Calculations on AgCuAl [P3m1] with MS2 yield a density of states N(E) averaged over approximately EF ± 0.2 eV of 0.301 states/eV per atom and an average Fermi velocity of 9.291 10⁵ m/s.
Calculations on Cu3Au-type MnNi3 with DFT-PBE yield a density of states N(E) averaged over approximately EF ± 0.2 eV of 1.045 states/eV per atom, a spin polarisation in the vicinity of the Fermi level of 10.34 % and a maximum spin magnetic moment on a single atom of 3.044 μ_B. Experimentally, it has an ordered moment of 3.2 μB (for Mn, ordered alloy).